Computed values

## Lu3Co11B4 (P6/mmm)
r2SCAN results
volume: 11.5 Å³/atom

## ZrH2Cl6 (C2/c)
r2SCAN+rVV10 results
volume: 23.2 Å³/atom